Y5CuS4 (C2/m); HSE06; calculated band gap 0.00 eV
ZnGaPS (R3m); Boltzmann equation in r2SCAN; share of the lattice thermal conductivity that is tunnelling between modes at 300 K by the Boltzmann equation in r2SCAN 0.32 %; ratio of the best direction's lattice thermal conductivity to the worst's at 300 K by the Boltzmann equation in r2SCAN 1.09; lattice thermal conductivity in its worst direction at 300 K by the Boltzmann equation in r2SCAN 30.34 W/(m K); mean width of the phonons, as a share of their frequency, at 300 K by the Boltzmann equation in r2SCAN 1.22 %; mean lattice thermal conductivity in r2SCAN at 300 K 31.2 W/(m K)